Computed values

Formula, Space group, Case, Functional, Remark, Result
"Sn-substituted GaP (F-43m, Ga-site dopant fraction 6.25%, dopant concentration 1.5×10²¹ cm⁻³)", -, "host at its undoped r2SCAN lattice constants, with an ordered array of neutral impurities", DFT (r2SCAN), not checked against measurements, change from spin-orbit coupling in the Fermi level's depth in the band (undoped host with as many electrons in rigid bands) 0.000 eV
amorphous Ga-Zn oxide (Ga:Zn = 1:1), -, "Ga atom (bonded to 4 O at 1.78 to 1.88 Å), defect-free, quenched sample 4", DFT (r2SCAN), such values missed their lab check; a learned potential made the glass, quadrupole coupling C_Q of ⁷¹Ga -16.0 MHz; field-gradient asymmetry η 0.39
Te_Se–V_Se complex with the vacancy across the layer in free-standing monolayer 2H-WSe2, -, -, rev-vdW-DF2, not checked against measurements, formation energy when neutral (from solid Te and solid Se) 3.57 eV
rutile germania, -, "N on the O site (NO), charge state -1", PBEsol (partly with r2SCAN force constants) + T-matrix, not checked against measurements; the defect's scattering is probably a little low; a charged defect's resonance can depend on the cell's size, "lowest resonant phonon-scattering frequency (sharp or broad, from the scattering phase shifts) 8.6 THz"
As incorporated in place of trivalent Si (bonded to three C) near the interface between SiO2 and basal-plane 4H-SiC, -, "d = 0.8 Å into 4H-SiC, interface 1: SiO2/Si-face 4H-SiC(0001)", HISS, one site in one model; shallow levels aren't counted, stable charge with the Fermi level at the VBM of 4H-SiC 1 e; stable charge with the Fermi level at the CBM of 4H-SiC 0.00 e
SiH3Cl on iPr-amd-precovered Co/Si-terminated CoSi(100) (1.3 iPr-amd/nm²), -, "1.56 nm² cell, iPr-amd: N,N'-diisopropylacetamidinate", rev-vdW-DF2, it may split as it lands, shortest bond from adsorbate Si to surface Co 2.21 Å; shortest bond from adsorbate H to surface Co 1.53 Å; shortest bond from adsorbate Cl to surface Co 2.37 Å; longest Si-H bond length within the adsorbate 1.83 Å; Si-Cl bond length within the adsorbate 2.30 Å
amorphous Al2O3 with 7.2 OH/nm², -, "band of the O-H stretch of hydrogen-bonded OH bonded to two Al (the higher in wavenumber of 2 such; one mode per cell), 1.1 nm² surface cell", r2SCAN+rVV10, "one small patch, and a learned potential made the glass", mean length of the stretching bonds 0.976 Å; Cartesian force constant between the bond's two atoms (along the bond) 42.9 eV/Å²; hydrogen-bond length from H to O 1.87 Å
"thermal ALD of ZrSi2 on Si-terminated ZrSi2(021) (axes c < a < b) from Zr(CH3)2Cp2, then SiH4, then H2", -, "doses: 10 Pa for 2 s then 100 Pa for 10 s then 100 Pa for 10 s, with 5 s purges", a mean-field microkinetic model on optB88-vdW//rev-vdW-DF2 (worse than guessing on published processes), "this model missed its lab check; the model has no sink for the precursor's carbon, so any that stays limits growth; no growth of ZrSi2, with solid SiC favoured; that may be false, as this functional puts deposition too far uphill", net Si growth per cycle (400 °C) 0.027 atoms/nm²; net Zr growth per cycle (400 °C) 0.014 atoms/nm²
"C-substituted AlP (F-43m, P-site dopant fraction 6.25%, dopant concentration 1.5×10²¹ cm⁻³)", -, "periodic dopants in charge state q = 0, undoped lattice parameters from r2SCAN, w/o SOC", LAK on r2SCAN geometries, not checked against measurements, shift of the valence band edge on doping (aligned at the host's cores) 0.147 eV; spectral weight kept by the valence band edge 98 %; share of the valence band edge on C 4.3 %; shift of the conduction band edge on doping (aligned at the host's cores) 0.122 eV; spectral weight kept by the conduction band edge 98 %; share of the conduction band edge on C 1.8 %
Cu(hfac)(vtms) adsorbed on Al-terminated θ-CuAl2(001) precovered with 5.5 C2H5 per nm², -, "1.83 nm² cell, hfac: hexafluoroacetylacetonate, vtms: vinyltrimethylsilane, SiC5H12", r2SCAN+rVV10//rev-vdW-DF2, the same calculation in rev-vdW-DF2 missed its lab check on clean surfaces; the surface itself rearranges; it may split as it lands; it binds differently on the clean surface, change in adsorption energy from the clean surface (positive if weaker) 2.65 eV
(3OH + H2O)/GaN(0001) with one adsorbate on each top-layer Ga, -, "surface O atom (bonded to H and Ga; accepting 2 H bonds from O, donating an H bond to F; 0.1 Å below the adsorbate-free surface's top heavy atom) beside reacted MoF6 (turned into F6MoO (with O from the slab, on Ga)), surface coverage 0.95 nm⁻²", PBEsol ΔSCF on r2SCAN+rVV10 geometries, "its lab check passed, but had no case like this; the slab has an unscreened polarization field; the surface is metastable, as it has a lower form; the slab's own field lowers the top's lines by roughly 0.2 eV against the substrate's; other products may be lower", "core-level O 1s binding energy (from the vacuum level of the adsorbate-free surface, calibrated to one measured line) 536.14 eV"
parallel bilayer of H-WTe2 on GaS sliding from AbbA BcB to AbbA CaC stacking, -, "stacking order: bottom → top, anions: uppercase, in-plane lattices: strained to match", optB86b-vdW, not checked against measurements; sensitive to the choice of valence shells, interlayer binding energy (in AbbA CaC stacking) 21.87 meV/Å²; sliding barrier (out of AbbA CaC stacking) 22.80 meV per unit cell; sliding barrier per area (out of AbbA CaC stacking) 2.079 meV/Å²; sliding barrier (out of AbbA BcB stacking) 8.68 meV per unit cell; peak interlayer shear stress (out of AbbA CaC stacking) 460 MPa
Si2CN4 (silicon carbodiimide nitride), Aea2, Cd on the C site (CdC), DD-RSH-CAM, a further charge may be stable, lowest stable charge -2 e
cluster of 2 indium atoms on a bare (10-10)-oriented wurtzite ZnO substrate, -, lowest-energy 3D or upright configuration, r2SCAN+rVV10, "the heaped form may be barely stable, or a saddle", shortest In-In distance within the cluster 2.94 Å; shortest distance to a surface O atom 2.24 Å; net Bader charge on the cluster 0.74 e; net Hirshfeld spin moment on the cluster 0.8 μB; adhesion energy against the free cluster frozen in this shape (positive if bound) 1.80 eV
Ga vacancy with added 2 H near the interface of Al2SiO5 on GaN(0001), -, "Al2SiO5/GaN interface 1, gallium-polar (0001) orientation of the GaN, 3.5 Å into the GaN", TASK, one site in one model; a metastable level in HSE06; a broken-symmetry spin state; the same calculation in HSE06 missed its lab check, transition level above valence band of GaN (+1/0) 0.03 eV
Mn substituting for Al at the Σ9 (221)[1-10] symmetric tilt grain boundary in CsCl-type RuAl, -, "substituting for Al 2.6 Å from the boundary plane, one solute atom per 0.80 nm²", DFT (r2SCAN), not checked against measurements, segregation energy from a substitutional site in bulk RuAl (negative if bound) 0.08 eV
HfO2, Pca21, "F on O's site next to F on O's site, charge -1, spin 1/2, on the O site with 3 Hf at a mean 2.10 Å and the O site with 4 Hf at a mean 2.18 Å, about C1 symmetry, nucleus: Hf with 6 O at 2.09 to 2.26 Å, 3.19 Å from the atom with the most spin", PBEsol on HSE06 geometries, "hardly checked against measurements for such a metal; this charge is never the stable one; the electron may be partly the host's own; the orbital term is left out, and may be large; the isotropic part lacks core polarization", isotropic ¹⁷⁷Hf hyperfine coupling a -11.3 MHz; axial ¹⁷⁷Hf hyperfine coupling b (A∥ = a + 2b) 6.55 MHz
reaction Ru(CH2CHCHCH2)(PhEt)* → Ru(CH2CHCHCH)(PhEt)* + H* on Ru(0001) precovered with 5.0 O per nm², -, "1.59 nm² cell, PhEt: ethylbenzene", rev-vdW-DF2, this method missed its lab check on clean surfaces' barriers, "energy of the transition state relative to the gas-phase reactant -2.04 eV; energy of the transition state less that on the clean surface, both relative to the gas 1.03 eV"
NbAl3 (niobium trialuminide), I4/mmm, "vacancy-assisted Bi migration, at an Al lattice site with a paired Al vacancy, rich limits bounded by the pure elements or by spontaneously forming vacancies, no competing compounds included", PBEsol on r2SCAN geometries, the same calculation in r2SCAN missed its lab check; diffusion in real samples may be far faster, activation energy of diffusion with equilibrium vacancies (Nb-rich) 1.94 eV; activation energy of diffusion with equilibrium vacancies (Al-rich) 2.50 eV
amorphous Ga-Zn-O with Ga:Zn = 2:1, -, "Zn atom (bonded to 4 O; 3.34 Å from the defect) at interstitial H (charge +1; as a hydroxyl; nearest metals Ga at 2.2 Å, Ga at 2.4 Å, Ga at 2.6 Å, Ga at 3.1 Å and Zn at 3.3 Å)", LAK on r2SCAN geometries, such values missed their lab check; a learned potential made the glass, quadrupole coupling C_Q of ⁶⁷Zn 16.7 MHz
amorphous In-Ga-O with In:Ga = 1:5, -, "O atom (neighbours Ga at 1.88 Å (which has 5 O), Ga at 1.89 Å (5 O), Ga at 1.98 Å (4 O); 2.93 Å from the defect) at an O vacancy (charge 0; the missing O was bonded to 3 Ga; nearest metals Ga at 1.4 Å, Ga at 1.7 Å, Ga at 2.8 Å, Ga at 3.1 Å and Ga at 3.3 Å)", DFT (r2SCAN), such values missed their lab check; a learned potential made the glass; includes a lasting rearrangement of the glass, quadrupole coupling C_Q of ¹⁷O 4.04 MHz; field-gradient asymmetry η 0.37
surface-hydroxylated bixbyite-structured In2O3(111) bearing 3.4 bridge-bonded OH per nm², -, "N atom (in C8H25HfN4; bonded to 2 C and Hf, and to In of the surface) of reacted Hf(NMe2)4 (turned into C8H25HfN4 (with H from the slab, on In and O)), surface coverage 0.56 nm⁻²", r2SCAN on r2SCAN+rVV10 geometries, other products may be lower, "Bader charge of N (ground state) -1.27 e; Bader charge of N (with the core hole, counting its charge) -1.21 e; adsorbate's gain of Bader electrons with the core hole (which overstates the charge transfer) 0.25"
one Ni-for-Al substitution 5.7 Å deep in NiAl(100) with Al termination, -, -, rev-vdW-DF2, -, height of Ni above the clean surface's top atoms -5.72 Å; displacement of Ni from the lattice site 0.01 Å; distance from Ni to the nearest Ni 2.50 Å; distance from Ni to the nearest Al 2.77 Å; Bader charge of Ni -0.21 e; largest displacement of a host atom 0.10 Å
"Si0.5Ge0.5(100)-(2×1), with one H on each dimer atom, then modified (H replaced by Cl: 4.9 per nm²)", -, "recoil ejection of SiCl from the surface, kick along the outward normal to the group SiCl as a whole, which has 3 Si-Ge bonds to the surface and whose Si lies 2.03 Å below the highest atom, 1.22 nm² cell at 0 K, one trajectory after a recoil of 7.965 eV", r2SCAN molecular dynamics, -, force pulling the SiCl back (at 12.22 fs) 3.39 eV/Å; force pulling the SiCl back (at 23.82 fs) 4.07 eV/Å; force pulling the SiCl back (at 36.7 fs) 2.35 eV/Å; force pulling the SiCl back (at 54.3 fs) 1.31 eV/Å; force pulling the SiCl back (at 74.1 fs) 0.95 eV/Å; force pulling the SiCl back (at 96.1 fs) 0.81 eV/Å
regular Si-Si bond with added 2 H near the interface of SiO2 on relaxed Si0.5Ge0.5(001), -, "z = 0.7 Å into Si0.5Ge0.5, with z = 0 at interface 2", TASK, one site in one model; shallow levels aren't counted, stable charge across the gap of Si0.5Ge0.5 0.00 e
aqueous cleavage of the Sn-O bond of Sn(CH3)(OH)2-OSn(OH)2CH3 (a cluster model of a tin-oxo resist) by HO2⁻ (keeping its O-O bond), -, "3 additional explicit water molecules, 1 M etchant, pathway in which the metal first binds the incoming group", ωB97M-V/SMD//B3LYP-D4, "this method missed its lab check; includes the metal's uptake of water; the metal may hold too few waters; forms with a further bridge, which can be much lower, were left out", electronic energy of the reactant complex relative to the separated reactants -130.7 kJ/mol; electronic energy of the first transition state relative to the separated reactants (Sn-O forms and 2 H transfers) -84.1 kJ/mol; electronic energy of the intermediate relative to the separated reactants (with the bond whole and a new group other than water on the metal) -126.1 kJ/mol; electronic energy of the second transition state relative to the separated reactants (Sn-O breaks) -100.7 kJ/mol
interstitial F in amorphous In-Ga-Zn oxide (In:Ga:Zn = 1:1:2), -, "at a site where it rests at charge -1 as a fluoride ion, with F bonded to Zn at 2.18 Å, Zn at 2.19 Å, In at 2.35 Å, Zn at 2.37 Å, Fermi level at the conduction band minimum, against ½F2", HSE06 (relaxed in HSE06), a learned potential made the glass; not checked against measurements; one site in one model, formation energy (charge -1) -3.14 eV
zinc-blende indium phosphide, -, "defect pair of Si on the In site and a P antisite on the In site (SiIn–PIn), q = +2, S = 1/2, approximate Cs symmetry", PBEsol on HSE06 geometries, -, net spin on all the In atoms 0.12 electrons; net spin on all the P atoms 0.83 electrons; net spin on all the Si atoms 0.05 electrons
InAl3P4, P-43m, "Cr on the In site (CrIn), alloy with ordered site occupancies", r2SCAN with HSE06 band edges, less sure for a partly filled d or f shell; the host's gap may be too narrow; this method missed its lab check, transition level above valence band (+1/0) 0.77 eV; transition level below conduction band (+1/0) 1.63 eV; transition level above valence band (0/-1) 1.52 eV; transition level below conduction band (0/-1) 0.88 eV
α-cristobalite SiO2(101) at a coverage of 4.9 F/nm², -, "one impact of a neutral 50 eV Ar atom, perpendicular incidence, target point 0.1 Å from the highest Si, line 0.72 Å from F lying 1.3 Å above the top and 0.10 Å from Si lying 0.1 Å below the top, substrate at 0 K, depth zero at the host's highest atom and negative above it", r2SCAN molecular dynamics, "one trajectory, not a mean", kinetic energy of the slab (at 26.2 fs) 25.04 eV; kinetic energy of the slab (at 37.8 fs) 27.90 eV; kinetic energy of the slab (at 65.9 fs) 18.95 eV; kinetic energy of the slab (at 94.2 fs) 19.86 eV; kinetic energy of the slab (at 140.2 fs) 17.21 eV; kinetic energy of the slab (at 168.9 fs) 17.78 eV
gaseous MnCp(CO)2(N2), -, name: dicarbonyl(cyclopentadienyl)(dinitrogen)manganese, G0W0@ωB97X-D3(BJ)//ωB97X-D3(BJ), not checked against measurements, "binding energy of occupied level 1 (counted from the highest, with levels of like energy grouped) 7.4 eV; binding energy of occupied level 2 (counted from the highest, with levels of like energy grouped) 7.7 eV; binding energy of occupied level 3 (counted from the highest, with levels of like energy grouped) 7.9 eV; binding energy of occupied level 4 (counted from the highest, with levels of like energy grouped) 9.7 eV; binding energy of occupied level 5 (counted from the highest, with levels of like energy grouped) 13.1 eV; binding energy of occupied level 6 (counted from the highest, with levels of like energy grouped) 13.5 eV"
F-43m InSb containing 2.3×10²⁰ cm⁻³ of O_Sb defects (1.56% of Sb sites), -, "host at its undoped r2SCAN+rVV10 lattice constants, with regularly spaced neutral dopants", DFT (r2SCAN), not checked against measurements, mean linear lattice strain if the cell were freed -0.316 %; linear lattice strain per dopant density -14.02 Å³; computed change in the band gap from the dopants' lattice strain alone 0.058 eV